DFT-r2SCAN gives one impact of a neutral 25 eV Cl atom on rearranged form of amorphous SiO2 with F (incident along the normal, on a line that passes 0.56 Å from F 1.4 Å below the top and 0.92 Å from Si 2.3 Å below the top, slab at 0 K, at the moment of the greatest force on the projectile) (remark: not checked against measurements; one trajectory, not a mean; a learned potential made the glass) a potential energy referenced to the undisturbed surface and a distant projectile of 8.63 eV.

PBE0-D3(BJ)//ωB97X-D3(BJ) predicts that gaseous Mo(PF3)2⁺ (sextet, cation of: bis(trifluorophosphine)molybdenum) (remark: the doublet is spin-contaminated, so the true gap may differ much; a ground state's spin is unsure) has an electronic energy difference, doublet minus sextet of 0.70 eV.

DFT-r2SCAN gives polar orthorhombic (Pca21) Hf0.5Zr0.5O2 with Ge on 6.25% of the cation sites (cell relaxed to zero stress, single Hf15Zr15Ge2O64 SQS, all units switched together via the tetragonal structure) (remark: the same calculation in r2SCAN+rVV10 missed its lab check; real films switch at far lower fields) an ideal coercive field from the steepest point of the switching energy profile, forward of 8.0 MV/cm and an intrinsic coercive field for backward switching, from the steepest slope of the energy path of 7.6 MV/cm.

RPBE//rev-vdW-DF2 gives the reaction Al(CH3)* → Al* + CH3* on Al-terminated Al3Ti(110) (remark: this method puts whole depositions too far uphill) a reaction energy at infinite separation of the adsorbed species of 0.55 eV.

DD-PBE0 on HSE06 geometries predicts that the V_N–O_N center in sinoite (N2OSi2) (charge -1, spin 1/2, about C1 symmetry, nucleus: Si with 1 O at 1.63 Å and 3 N at 1.71 to 1.73 Å, 5.26 Å from the atom with the most spin) has an integrated spin magnetization in the atom's Voronoi volume of 0.013 electrons.

HSE06+rVV10 on r2SCAN+rVV10 geometries predicts that one Na atom on free-standing pristine monolayer 1T-PtS2 (remark: the same calculation in r2SCAN+rVV10 missed its lab check) has an E_ads at the most favorable site, referenced to the isolated atom, positive for binding of 1.75 eV and a saddle-point energy for permeation relative to the free atom of 3.17 eV.

rev-vdW-DF2 with HSE06 band edges gives the point defect Cu_i in tetragonal OSn (μ_i = μ_i(pure element) for every species) (remark: an unsure finite-size correction; a lower state may be missing; not checked against measurements) a defect formation energy with E_F halfway between the VBM and CBM of 2.05 eV and a preferred defect charge q with the electron chemical potential at mid-gap of 1 e.

ωB97M-V//ωB97X-D3(BJ) gives the gas-phase dissociative ionization e⁻ + InCl2(StBu) → InCl2⁺ + StBu + 2 e⁻ (remark: not checked against measurements) an E_th (thermochemical, 0 K) of 11.03 eV.

r2SCAN on r2SCAN+rVV10 geometries gives the adsorbed product of the step O-H* + MoO2Cl2 → O-MoO2Cl* + HCl on OH-terminated MgO(111) with a bridging OH density of 13.1 nm⁻² (at a coverage of 1.09/nm²) (remark: the product may have lower forms) an adsorbate-induced vacuum level shift relative to the adsorbate-free surface of 2.86 eV.

PBEsol ΔSCF on r2SCAN+rVV10 geometries predicts that an O atom (bonded to C; one of 3 alike) of intact adsorbed Mo(CO)6 on bare W(110) surface (at a coverage of 0.88/nm²) (remark: not checked against measurements; at best metastable, as a reacted form is lower; a charge-transfer final state, so the main line may lie higher) has an O 1s binding energy plus the adsorbate-free surface's work function, minus the 1s binding energy of O bonded to C in gaseous hexacarbonylmolybdenum of -2.06 eV.

ωB97M-V//PBE0-D3(BJ) predicts that the gas-phase reaction SnMe3(Me-amd) → SnMe2(Me-amd) + Me (Me-amd: N,N'-dimethylacetamidinato) has a reaction enthalpy for bond cleavage at 298 K of 288.5 kJ/mol, a free energy change ΔG for the reaction at 298 K, 1 bar of 236 kJ/mol, a free energy change ΔG for the reaction at 500 K, 1 bar of 200 kJ/mol and a free energy change ΔG for the reaction at 700 K, 1 bar of 164 kJ/mol.

PBE0-D3(BJ)//ωB97X-D3(BJ) predicts that the gas-phase dissociative ionization e⁻ + V(NEtMe) → V⁺ + NEtMe + 2 e⁻ (remark: not checked against measurements) has an E_th (thermochemical, 0 K) of 9.64 eV.

r2SCAN with HSE06 band edges predicts that the point defect C_Si in ordered Ge0.25Si0.75 (space group P-4m2, #115) (ordered alloy, 1c site with 4 Si nearest neighbors at an average distance of 2.36 Å, under the growth conditions most favorable for the defect, Δμ_C = -0.59 eV and Δμ_Si = 0 eV relative to the elemental phases) (remark: not checked against measurements) has a formation energy in the 0 charge state with the Fermi level at the valence band maximum of 2.21 eV and a defect formation energy with E_F halfway between the VBM and CBM of 2.21 eV.

ωB97X-D3(BJ) predicts that gaseous In(CF3)2 (name: bis(trifluoromethyl)indium) has a zero-point vibrational energy of 0.700 eV.

LAK on r2SCAN geometries predicts that an In atom (bonded to 6 O; 2.69 Å from the defect) (the higher in coupling of 2 such) at interstitial H (charge +1; as a hydroxyl; nearest metals Zn at 2.2 Å, Ga at 2.5 Å, In at 2.7 Å, In at 2.7 Å and In at 2.7 Å) in amorphous 5:1:3 indium-gallium-zinc oxide (remark: such values missed their lab check, which had only other elements; a learned potential made the glass; the structure isn't a minimum in HSE06) has a ¹¹⁵In NQCC (C_Q) of 225 MHz.

transition-state theory on r2SCAN+rVV10 predicts that the etch step (*N)2(*NH)Si(OH) + HF(g) → (*N)(*NH)SiF(OH) + *NH (HF breaking the Si-N back bond (to *N), with a neighbouring group of the surface as the proton's relay) on (0001) face of beta-Si3N4 carrying 6.0 OH and 6.0 NH groups per square nanometer (1.50 nm² supercell) (remark: this method missed its lab check on barriers; the surface is metastable, as it has a lower form) has a log10 of the reaction rate per free site in s⁻¹ from the gas phase at 1 Torr and 25 °C of -12.3, a log10 of the reaction rate per free site in s⁻¹ from the gas phase at 1 Torr and 250 °C of -6.0, a log10 of the reaction rate per free site in s⁻¹ from the gas phase at 1 Torr and 600 °C of -2.6, a log10 of the rate constant in s⁻¹ for reaction from the adsorbed state at 25 °C of -11.6, a log10 of the rate constant in s⁻¹ for reaction from the adsorbed state at 250 °C of -1.3 and a log10 of the rate constant in s⁻¹ for reaction from the adsorbed state at 600 °C of 4.2.

PBE0-D3(BJ)//ωB97X-D3(BJ) gives gaseous Mo(OH)4⁻ (quartet, anion of: tetrahydroxomolybdenum) (remark: a ground state's spin is unsure) an electronic energy of the S = 1/2 state relative to the S = 3/2 state of 0.24 eV.

binary-encounter-Bethe (BEB) theory on Hartree-Fock orbitals with an ωB97M-V threshold predicts that gaseous Ru(CO)4(PF3) (name: tetracarbonyl(trifluorophosphine)ruthenium) (remark: not checked against measurements; Hartree-Fock's electronic state may differ from DFT's) has a 70 eV total electron ionisation (EI) cross-section of 18.2 Å², a 100 eV total electron ionisation (EI) cross-section of 19.1 Å², a 200 eV total electron ionisation (EI) cross-section of 16.9 Å², a 500 eV total electron ionisation (EI) cross-section of 10.8 Å² and a 1000 eV total electron ionisation (EI) cross-section of 6.79 Å².

PBE0-D3(BJ)//ωB97X-D3(BJ) predicts that the gas-phase dissociative electron attachment e⁻ + ZrOCl → ZrCl⁻ + O (remark: not checked against measurements) has an E_th (thermochemical, 0 K) of 6.69 eV.

r2SCAN+rVV10 gives the reaction HfCp2Me2 → Hf(C5H5)2Me* + Me* (HfCp2Me2 = bis(cyclopentadienyl)dimethylhafnium) on model native oxide of W: a-WO3, 4.1 OH nm⁻² (1.46 nm² surface unit cell) (remark: one patch of a glass that a learned potential made) a bond distance of the new Hf-O bond in the final state of 2.06 Å and a bond distance of the new C-W bond in the final state of 2.17 Å.

HSE06 on r2SCAN geometries gives a Zn atom (bonded to 4 O; 3.13 Å from the defect) at an O vacancy (charge +2; the missing O was bonded to 1 In, 1 Ga and 2 Zn; nearest metals Zn at 1.7 Å, In at 2.3 Å, Ga at 2.5 Å, Zn at 3.1 Å and Zn at 3.3 Å) in amorphous 1:1:2 indium-gallium-zinc oxide (remark: such values missed their lab check; a learned potential made the glass; includes a lasting rearrangement of the glass) an electric quadrupole interaction constant C_Q(⁶⁷Zn) of -10.7 MHz.

PBE0-D3(BJ)//ωB97X-D3(BJ) gives gaseous Sc(OMe) (name: methoxoscandium) (remark: not checked against measurements) an adiabatic ionization potential of 6.04 eV, a vertical electron affinity (VEA) of 0.39 eV, an adiabatic electron affinity of 0.54 eV and a negative-ion vertical detachment energy of 0.70 eV.

CCSD(T)//ωB97X-D3(BJ) predicts that the gas-phase dissociative electron attachment e⁻ + Ir(OMe) → Ir + OCH3⁻ (remark: not checked against measurements) has an E_th (thermochemical, 0 K) of 1.36 eV.

scalar-relativistic r2SCAN gives a two-atom system of uncharged Nb and Cs in free space (for the lowest state found, signed by the polarity of the cesium end) a μ(R = 1.4 Å) of 0.02 D, a μ(R = 1.5 Å) of 0.07 D, a μ(R = 1.6 Å) of 0.22 D, a μ(R = 1.8 Å) of 0.83 D, a μ(R = 2 Å) of 1.86 D and a μ(R = 2.2 Å) of 5.84 D.

PBEsol on r2SCAN+rVV10 geometries gives wurtzite Al0.417Ga0.583N, 180° domain wall, (11-20) wall plane (armchair domain wall, single random-alloy snapshot (240 sites)) (remark: not checked against measurements) a DW energy of 340 mJ/m² and a mean domain-wall motion barrier (rigid planar wall, one step) of 309 mJ/m².

PBE0-D3(BJ)//ωB97X-D3(BJ) gives the removal of one chlorine atom from an isolated RuFCl2 molecule to leave RuFCl (remark: not checked against measurements) a bond strength (BDE, 0 K) of 2.46 eV.

DFT-r2SCAN gives Zn at the Cu/TiN coincidence phase boundary with (111) planes facing each other and N-terminated TiN (solute occupying an Cu site 0.8 Å from the interface plane, one per 0.66 nm², surface cells matched 4:3, rotated by 30°, TiN strained -2.4% and -2.4%) (remark: not checked against measurements; an idealized interface, with no sites tried inside the TiN) a solute segregation energy, referenced to a substitutional site in bulk Cu (negative values favour segregation) of 0.01 eV.

LAK on r2SCAN geometries predicts that a Ga atom (bonded to 4 O at 1.80 to 1.88 Å) in amorphous 1:4:1 indium-gallium-zinc oxide (pristine structure from quench run 1) (remark: such values missed their lab check; a learned potential made the glass) has a ⁷¹Ga quadrupolar coupling constant C_Q of -17.6 MHz.

CCSD(T)//ωB97X-D3(BJ) predicts that the AlH(OH)⁺ + H + 2e⁻ channel in electron ionization of gaseous AlH2(OH) (remark: not checked against measurements) has an E_th (thermochemical, 0 K) of 10.65 eV.

a collision-limit estimate on ωB97M(2)//PBE0-D3(BJ) predicts that the gas-phase reaction ReCl(CO)5 → Re(CO)5 + Cl (remark: not checked against measurements) has a log₁₀ of the upper-bound high-pressure-limit rate coefficient in s⁻¹ at 200 °C of -23.7, a log₁₀ of the upper-bound high-pressure-limit rate coefficient in s⁻¹ at 300 °C of -16.6 and a log₁₀ of the upper-bound high-pressure-limit rate coefficient in s⁻¹ at 400 °C of -11.6.

harmonic transition-state theory on rev-vdW-DF2 predicts that the reaction Cu(P(CH3)3)(Cp)* + H* → Cu(P(CH3)3)* + CpH* on Al-terminated θ-CuAl2(001) (remark: this method missed its lab check on barriers; only an estimate, as no saddle converged) has a base-10 logarithm of the per-site forward rate constant in s⁻¹ at 200 °C and unit coverages of 9.2, a base-10 logarithm of the per-site forward rate constant in s⁻¹ at 300 °C and unit coverages of 9.6, a base-10 logarithm of the per-site forward rate constant in s⁻¹ at 400 °C and unit coverages of 9.9 and a base-10 logarithm of the per-site reverse rate constant in s⁻¹ at 300 °C and unit coverages of 0.6.

RPBE on rescaled r2SCAN geometries predicts that the point defect Br_i in Mo (space group Im-3m, #229) (other low-energy Br position, CN = 8 (Mo), 1.76 Å to the nearest regular Mo lattice site) (remark: not checked against measurements; the small cell strains the interstitial, raising its energy) has a relative energy (above r2SCAN's most stable site, which has Br next to 5 Mo, host Mo displaced off the lattice sites; without zero-point energy) of 0.08 eV.